Calculated properties

Formula; Space group; Case; Functional; Remark; Result
Be/O co-doped Al0.67Sc0.33N (4.17% Be on metal sites, 4.17% O on anion sites) constrained to the flat-layered hexagonal geometry; -; fully relaxed, single Al30Sc16Be2N46O2 SQS; r2SCAN+rVV10; -; "effective CN of N 4.5; mean bond length at N sites 1.999 angstrom; effective CN of O 3.7; mean bond length at O sites 1.998 angstrom"
Sc-doped antipolar orthorhombic Pbca Hf0.5Zr0.5O2 with 6.25% Sc on the cation sites and 1.56% charge-compensating O vacancies on the O sites; -; on a (001) polar-phase template at -3% epitaxial strain, in its own energetically favored orientation, one Hf15Zr15Sc2O63 quasirandom configuration; DFT (LDA); not checked against measurements; ΔE vs. polar Pca21 film -87.2 meV per formula unit
β-Si3N4; P63/m; interstitial H, net spin 1 μB at charge 0 and 0 μB at charge -1, in a metastable form at charge 0; DFT-HSE06; "one charge is never the lowest (negative U); such values missed their lab check"; PL band width W(0 K) for electron capture by the 0 state 0.83 eV
perovskite CaTiO3 with 1 Sn for Ti in 8 formula units; -; stress-free, space group P1; HSE06 on r2SCAN+rVV10 geometries; not checked against measurements; computed E_gap 4.10 eV